DFT results

Within hybrid DFT (HSE06), Cu on Hf's site in amorphous HfO2 (mean over sites) (remark: this method missed its lab check; a learned potential made the glass) is found to have a vertical level above valence band (charge -1 to -2) of 2.75 eV, a vertical level below conduction band (charge -1 to -2) of 2.87 eV, a vertical level above valence band (charge -2 to -1) of 0.52 eV and a vertical level below conduction band (charge -2 to -1) of 5.11 eV. An Agᵢ center in a-Al₀.₄₂₈₆N₀.₁₄₂₉O₀.₄₂₈₆ (mean of the individual site values) was studied in hybrid DFT (HSE06) (remark: this method missed its lab check in oxides; a learned potential made the glass; only 1 of 6 sites gave a value), where its vertical level above valence band (charge +1 to +2) equals -0.77 eV and its vertical level below conduction band (charge +1 to +2) equals 5.53 eV. An Agᵢ center in a-Ta₀.₂₈₅₇O₀.₇₁₄₃ (mean of the individual site values) was studied in hybrid DFT (HSE06) (remark: this method missed its lab check; a learned potential made the glass; often inside a band), where its vertical level above valence band (charge +1 to +2) equals -0.09 eV and its vertical level below conduction band (charge +1 to +2) equals 4.97 eV. Cu on Al's site in amorphous HfAl2O5 (mean over sites) was studied in hybrid DFT (HSE06) (remark: this method missed its lab check; a learned potential made the glass), where its vertical level above valence band (charge -2 to -1) equals 2.36 eV and its vertical level below conduction band (charge -2 to -1) equals 3.38 eV. An Auᵢ center in a-La₀.₂Al₀.₂O₀.₆ (mean of the individual site values) was studied in hybrid DFT (HSE06) (remark: this method missed its lab check; a learned potential made the glass; only 2 of 6 sites gave a value), where its vertical level above valence band (charge +1 to 0) equals 5.18 eV and its vertical level below conduction band (charge +1 to 0) equals 0.15 eV. Within hybrid DFT (HSE06), a Cu_La center in a-La₀.₄O₀.₆ (mean of the individual site values) (remark: this method missed its lab check; a learned potential made the glass) is found to have a vertical level above valence band (charge -1 to -2) of 3.77 eV and a vertical level below conduction band (charge -1 to -2) of 1.01 eV. Within hybrid DFT (HSE06), a Cr_Al center in a-Zr₀.₁₈₁₈Al₀.₁₈₁₈O₀.₆₃₆₄ (mean of the individual site values) (remark: this method missed its lab check; a learned potential made the glass; only 3 of 6 sites gave a value; often inside a band) is found to have a vertical level above valence band (charge +1 to +2) of -0.24 eV and a vertical level below conduction band (charge +1 to +2) of 5.72 eV. Within hybrid DFT (HSE06), a Ru_Si center in a-Si–N (42.9 at.% Si and 57.1 at.% N) (mean of the individual site values) (remark: this method missed its lab check in oxides; a learned potential made the glass) is found to have a vertical level above valence band (charge +1 to 0) of 1.49 eV, a vertical level below conduction band (charge +1 to 0) of 2.72 eV, a vertical level above valence band (charge 0 to +1) of 0.06 eV and a vertical level below conduction band (charge 0 to +1) of 4.10 eV. Within hybrid DFT (HSE06), an Agᵢ center in a-La₀.₁₈₁₈Si₀.₁₈₁₈O₀.₆₃₆₄ (mean of the individual site values) (remark: this method missed its lab check; a learned potential made the glass) is found to have a vertical level above valence band (charge +2 to +1) of 2.43 eV, a vertical level below conduction band (charge +2 to +1) of 3.42 eV, a vertical level above valence band (charge 0 to +1) of 2.67 eV, a vertical level below conduction band (charge 0 to +1) of 3.16 eV, a vertical level above valence band (charge 0 to -1) of 5.25 eV and a vertical level below conduction band (charge 0 to -1) of 0.58 eV. A Cr_Mg center in a-Al₀.₂₈₅₇Mg₀.₁₄₂₉O₀.₅₇₁₄ (mean of the individual site values) was studied in hybrid DFT (HSE06) (remark: this method missed its lab check; a learned potential made the glass), where its vertical level above valence band (charge 0 to +1) equals 0.96 eV, its vertical level below conduction band (charge 0 to +1) equals 4.21 eV, its vertical level above valence band (charge -1 to 0) equals 3.43 eV and its vertical level below conduction band (charge -1 to 0) equals 1.75 eV. Within hybrid DFT (HSE06), interstitial Ag in amorphous Ga2O3 (mean over sites) (remark: this method missed its lab check; a learned potential made the glass; only 2 of 6 sites gave a value) is found to have a vertical level above valence band (charge +3 to +2) of 2.14 eV and a vertical level below conduction band (charge +3 to +2) of 1.60 eV. Within hybrid DFT (HSE06), an Ag_Si center in a-Si₀.₄N₀.₄O₀.₂ (mean of the individual site values) (remark: this method missed its lab check in oxides; a learned potential made the glass; only 3 of 6 sites gave a value) is found to have a vertical level above valence band (charge -1 to -2) of 3.08 eV, a vertical level below conduction band (charge -1 to -2) of 1.46 eV, a vertical level above valence band (charge -2 to -1) of 1.53 eV and a vertical level below conduction band (charge -2 to -1) of 3.17 eV. An Agᵢ center in a-Sn₀.₃₃₃₃O₀.₆₆₆₇ (mean of the individual site values) was studied in hybrid DFT (HSE06) (remark: this method missed its lab check; a learned potential made the glass; only 3 of 6 sites gave a value), where its vertical level above valence band (charge +3 to +2) equals 2.01 eV and its vertical level below conduction band (charge +3 to +2) equals 0.25 eV. An Auᵢ center in a-Hf₀.₁₆₆₇Si₀.₁₆₆₇O₀.₆₆₆₇ (mean of the individual site values) was studied in hybrid DFT (HSE06) (remark: this method missed its lab check; a learned potential made the glass), where its vertical level above valence band (charge 0 to +1) equals 1.37 eV, its vertical level below conduction band (charge 0 to +1) equals 4.57 eV, its vertical level above valence band (charge 0 to -1) equals 4.36 eV, its vertical level below conduction band (charge 0 to -1) equals 1.58 eV, its vertical level above valence band (charge -1 to 0) equals 1.67 eV and its vertical level below conduction band (charge -1 to 0) equals 4.27 eV.